DFT results

We ran DFT-r2SCAN on an O atom (bonded to 3 In at 2.07 to 2.14 Å) in InGaZnO₄ in a low-density amorphous state at 4.75 g/cm³ (non-defective cell, melt-quench realization 2) (remark: such values missed their lab check; a learned potential made the glass; the sign means little, as η is near 1) and found that its oxygen-17 quadrupolar coupling C_Q is -3.73 MHz and its asymmetry parameter η of the electric field gradient tensor is 0.99.